First-principles data

As1 Ca2 Cd2 Cl2 P1 (Pmm2)
functional: PET-OMat-S+D3(BJ) (machine-learned potential)
ΔE_mix vs. P-6m2 CdCaAsCl and P-6m2 CdCaPCl: -0.134 meV atom⁻¹